{"compound": "α-quartz GeO2", "space_group": "P3_121, trigonal", "system": "C on the O site", "method": "r²SCAN", "remark": "this charge state isn't settled", "nearest-neighbour distance dNN of C (neighbour: O), charge +4 [angstrom]": 1.13, "C displacement from the ideal lattice site, charge state +4 [angstrom]": 1.21, "nearest-neighbour distance dNN of C (neighbour: O), charge +2 [angstrom]": 1.22, "C displacement from the ideal lattice site, charge state +2 [angstrom]": 0.40, "nearest-neighbour distance dNN of C (neighbour: O), charge 0 [angstrom]": 1.21, "C displacement from the ideal lattice site, charge state 0 [angstrom]": 0.36}
{"compound": "HfZrO4", "space_group": "P21", "system": "C on Hf's site, an ordered alloy", "method": "HSE06", "nearest-neighbour distance dNN of C (neighbour: O), charge 0 [angstrom]": 1.26, "C displacement from the ideal lattice site, charge state 0 [angstrom]": 1.27, "nearest-neighbour distance dNN of C (neighbour: O), charge -2 [angstrom]": 1.29, "C displacement from the ideal lattice site, charge state -2 [angstrom]": 1.64, "nearest-neighbour distance dNN of C (neighbour: O), charge -4 [angstrom]": 1.38, "C displacement from the ideal lattice site, charge state -4 [angstrom]": 1.65}
{"compound": "HfO4Si", "space_group": "I4_1/amd, tetragonal", "system": "C on the Si site", "method": "HSE06", "remark": "this charge state isn't settled", "nearest-neighbour distance dNN of C (neighbour: O), charge -2 [angstrom]": 1.40, "C displacement from the ideal lattice site, charge state -2 [angstrom]": 1.23}
{"compound": "ordered inverse spinel O4SnZn2", "space_group": "P4_122, tetragonal", "system": "C on the Zn site, on the 4a site with 6 O neighbours at a mean 2.13 Å", "method": "HSE06", "nearest-neighbour distance dNN of C (neighbour: O), charge +2 [angstrom]": 1.28, "C displacement from the ideal lattice site, charge state +2 [angstrom]": 1.00}
{"compound": "HfO2", "space_group": "Pca21", "system": "C on O's site, on the 4a site with 4 Hf + 3 O neighbours at a mean 2.33 Å", "method": "DD-RSH-CAM", "remark": "this charge state isn't settled", "nearest-neighbour distance dNN of C (neighbour: O), charge +1 [angstrom]": 1.43, "C displacement from the ideal lattice site, charge state +1 [angstrom]": 0.45, "nearest-neighbour distance dNN of C (neighbour: Hf), charge -1 [angstrom]": 2.13, "C displacement from the ideal lattice site, charge state -1 [angstrom]": 0.11, "nearest-neighbour distance dNN of C (neighbour: Hf), charge -2 [angstrom]": 2.08, "C displacement from the ideal lattice site, charge state -2 [angstrom]": 0.06}
{"compound": "anatase O2Ti", "system": "interstitial C", "method": "DD-RSH-CAM", "remark": "this charge state isn't settled", "nearest-neighbour distance dNN of C (neighbour: O), charge +4 [angstrom]": 1.26, "nearest-neighbour distance dNN of C (neighbour: O), charge +3 [angstrom]": 1.26, "nearest-neighbour distance dNN of C (neighbour: O), charge 0 [angstrom]": 1.20}
{"compound": "tetragonal BaO3Ti", "system": "interstitial C", "method": "r²SCAN", "remark": "the perfect host is probably unstable at 0 K", "nearest-neighbour distance dNN of C (neighbour: O), charge +4 [angstrom]": 1.29, "nearest-neighbour distance dNN of C (neighbour: O), charge +2 [angstrom]": 1.37, "nearest-neighbour distance dNN of C (neighbour: O), charge 0 [angstrom]": 1.25, "nearest-neighbour distance dNN of C (neighbour: O), charge -1 [angstrom]": 1.30, "nearest-neighbour distance dNN of C (neighbour: O), charge -2 [angstrom]": 1.32}
{"compound": "trigonal LiNbO3", "system": "interstitial C", "method": "HSE06", "remark": "this charge state isn't settled", "nearest-neighbour distance dNN of C (neighbour: O), charge +4 [angstrom]": 1.27, "nearest-neighbour distance dNN of C (neighbour: O), charge +3 [angstrom]": 1.28, "nearest-neighbour distance dNN of C (neighbour: O), charge +2 [angstrom]": 1.41, "nearest-neighbour distance dNN of C (neighbour: O), charge 0 [angstrom]": 1.42}
{"compound": "wurtzite BeO", "space_group": "P6_3mc, hexagonal", "system": "C on the O site", "method": "HSE06", "remark": "this charge state isn't settled", "nearest-neighbour distance dNN of C (neighbour: O), charge +6 [angstrom]": 1.40, "C displacement from the ideal lattice site, charge state +6 [angstrom]": 1.61, "nearest-neighbour distance dNN of C (neighbour: O), charge +4 [angstrom]": 1.29, "C displacement from the ideal lattice site, charge state +4 [angstrom]": 1.56, "nearest-neighbour distance dNN of C (neighbour: O), charge +3 [angstrom]": 1.24, "C displacement from the ideal lattice site, charge state +3 [angstrom]": 0.77}
{"compound": "O6Pb2TiZr", "space_group": "R3m, rhombohedral", "system": "C on the Ti site", "method": "r²SCAN", "remark": "this charge state isn't settled", "nearest-neighbour distance dNN of C (neighbour: O), charge +2 [angstrom]": 1.28, "C displacement from the ideal lattice site, charge state +2 [angstrom]": 1.16, "nearest-neighbour distance dNN of C (neighbour: O), charge 0 [angstrom]": 1.29, "C displacement from the ideal lattice site, charge state 0 [angstrom]": 1.04, "nearest-neighbour distance dNN of C (neighbour: O), charge -2 [angstrom]": 1.40, "C displacement from the ideal lattice site, charge state -2 [angstrom]": 1.49}